Simulation summary

* Al3CuSc2 (P-6m2): MACE-MPA-0 (machine-learned potential) volume 17.8 Å³/atom
* SnAuAg3 (Cm): MACE-MPA-0 (machine-learned potential) volume 19.1 Å³/atom
* Mg4TeS2Se (Pmm2): HSE06 hybrid DFT calculated band gap 2.59 eV
* Pt4Mo (I4/m), (001)-plane biaxial strain: -0.5%: HSE06 hybrid DFT (remark: without LO-TO splitting) top optical phonon 178 cm-1